First-principles data

a-SiOₓ (x = 1.75, Si40O70 model), one NH3 molecule, at one cell's bottleneck, in a ring of 10 Si and 9 O atoms, centred 1.86 Å from the nearest atom of the undisturbed glass, closest contact H to O 2.09 Å, at the transition state; r²SCAN+rVV10 (remark: the glass is a bond-switching model; a lower path may be missing); largest harmonic wavenumber of the guest species with the host immobilized 3550 cm^-1; harmonic vibrational frequency of the guest's 2nd highest mode with the glass atoms frozen 3530 cm^-1; harmonic vibrational frequency of the guest's 3rd highest mode with the glass atoms frozen 3420 cm^-1; ω_harm of the guest (4th highest mode, fixed host) 1640 cm^-1; ω_harm of the guest (5th highest mode, fixed host) 1630 cm^-1; ω_harm of the guest (6th highest mode, fixed host) 1210 cm^-1
amorphous MgAl2O4, one N2 molecule, at one cell's bottleneck, in a ring of 4 Al, 1 Mg and 5 O atoms, centred 1.09 Å from the nearest atom of the undisturbed glass, closest contact N to Mg 2.26 Å, at the transition state; r²SCAN+rVV10 (remark: a learned potential made the glass; bonds of the glass change; a lower path may be missing); largest harmonic wavenumber of the guest species with the host immobilized 2310 cm^-1; harmonic vibrational frequency of the guest's 2nd highest mode with the glass atoms frozen 390 cm^-1; harmonic vibrational frequency of the guest's 3rd highest mode with the glass atoms frozen 330 cm^-1; ω_harm of the guest (4th highest mode, fixed host) 310 cm^-1; ω_harm of the guest (5th highest mode, fixed host) 240 cm^-1
amorphous-phase TiSi2O6, one H2O molecule, static structure, most stable location in one simulation box, center-to-nearest-atom distance in undisturbed glass: 2.28 Å, shortest contact: H···O 1.63 Å; r²SCAN+rVV10 (remark: a learned potential made the glass; bonds of the glass change); ω_harm of the guest (7th highest mode, fixed host) 410 cm^-1; ω_harm of the guest (8th highest mode, fixed host) 260 cm^-1; ω_harm of the guest (9th highest mode, fixed host) 190 cm^-1
Si30B8O72 model of borosilicate glass with four B for every 15 Si, one CO2 molecule, static structure, most stable location in one simulation box, center-to-nearest-atom distance in undisturbed glass: 2.96 Å, shortest contact: O···B 2.79 Å; r²SCAN+rVV10 (remark: the glass is a bond-switching model); ω_harm of the guest (7th highest mode, fixed host) 80 cm^-1; ω_harm of the guest (8th highest mode, fixed host) 60 cm^-1; ω_harm of the guest (9th highest mode, fixed host) 40 cm^-1
amorphous SnO2, one H2O molecule, at one cell's bottleneck, in a ring of 5 Sn and 5 O atoms, centred 0.96 Å from the nearest atom of the undisturbed glass, closest contact H to O 1.33 Å, at the transition state; r²SCAN+rVV10 (remark: a learned potential made the glass; bonds of the glass change; for the intact gas, which may also react with the glass; the barrier is only a lower bound for its path); largest harmonic wavenumber of the guest species with the host immobilized 3390 cm^-1; harmonic vibrational frequency of the guest's 2nd highest mode with the glass atoms frozen 2450 cm^-1; harmonic vibrational frequency of the guest's 3rd highest mode with the glass atoms frozen 1650 cm^-1; ω_harm of the guest (4th highest mode, fixed host) 1240 cm^-1; ω_harm of the guest (5th highest mode, fixed host) 870 cm^-1; ω_harm of the guest (6th highest mode, fixed host) 570 cm^-1
amorphous-phase GeO2, one NH3 molecule, at one cell's bottleneck, in a ring of 11 Ge and 11 O atoms, centred 1.67 Å from the nearest atom of the undisturbed glass, closest contact H to O 2.16 Å, at the transition state; r²SCAN+rVV10 (remark: a learned potential made the glass; a lower path may be missing); ω_harm of the guest (7th highest mode, fixed host) 440 cm^-1; ω_harm of the guest (8th highest mode, fixed host) 400 cm^-1; ω_harm of the guest (9th highest mode, fixed host) 260 cm^-1; ω_harm of the guest (10th highest mode, fixed host) 180 cm^-1; ω_harm of the guest (11th highest mode, fixed host) 160 cm^-1
amorphous-phase GeSe2, one CH4 molecule, static structure, most stable location in one simulation box, center-to-nearest-atom distance in undisturbed glass: 3.43 Å, shortest contact: H···Se 2.87 Å; r²SCAN+rVV10 (remark: a learned potential made the glass); ω_harm of the guest (7th highest mode, fixed host) 1310 cm^-1; ω_harm of the guest (8th highest mode, fixed host) 1300 cm^-1; ω_harm of the guest (9th highest mode, fixed host) 1300 cm^-1; ω_harm of the guest (10th highest mode, fixed host) 220 cm^-1; ω_harm of the guest (11th highest mode, fixed host) 210 cm^-1; ω_harm of the guest (12th highest mode, fixed host) 180 cm^-1
amorphous-phase HfAl2O5, one Ne atom, static structure, most stable location in one simulation box, center-to-nearest-atom distance in undisturbed glass: 2.25 Å, shortest contact: Ne···O 2.41 Å; r²SCAN+rVV10 (remark: a learned potential made the glass); largest harmonic wavenumber of the guest species with the host immobilized 270 cm^-1; harmonic vibrational frequency of the guest's 2nd highest mode with the glass atoms frozen 200 cm^-1; harmonic vibrational frequency of the guest's 3rd highest mode with the glass atoms frozen 130 cm^-1
fluorinated silicate glass (SiOF) containing 7 at.% F (Si36F8O68 cell), one NH3 molecule, at one cell's bottleneck, in a ring of 10 Si and 10 O atoms, centred 2.28 Å from the nearest atom of the undisturbed glass, closest contact H to O 2.07 Å, at the transition state; r²SCAN+rVV10 (remark: the glass is a bond-switching model); largest harmonic wavenumber of the guest species with the host immobilized 3600 cm^-1; harmonic vibrational frequency of the guest's 2nd highest mode with the glass atoms frozen 3550 cm^-1; harmonic vibrational frequency of the guest's 3rd highest mode with the glass atoms frozen 3450 cm^-1; ω_harm of the guest (4th highest mode, fixed host) 1650 cm^-1; ω_harm of the guest (5th highest mode, fixed host) 1630 cm^-1; ω_harm of the guest (6th highest mode, fixed host) 1150 cm^-1